{"compound": "Al2 In1 P3", "space_group": "No. 156", "system": "at 3 GPa", "method": "DFT (PBEsol)", "volume per atom [Å³/atom]": 21.3}
{"compound": "Ge1 Ni1 O3", "space_group": "No. 148", "method": "r2SCAN meta-GGA", "volume per atom [Å³/atom]": 9.6}